First-principles data

GaAl3P3As (space group P3m1)
functional: MACE-MPA-0 (machine-learned potential)
G$_{Hill}$: 40.15 GPa
Young's modulus E in the Hill approximation: 104.4 GPa
C11: 141.5 GPa
C12: 66.41 GPa
C13: 48.38 GPa
C33: 177.5 GPa

Zr$_{4}$Si$_{2}$CN (space group P$\bar{3}$m1)
functional: LDA
volume per atom: 15.3 Å³/atom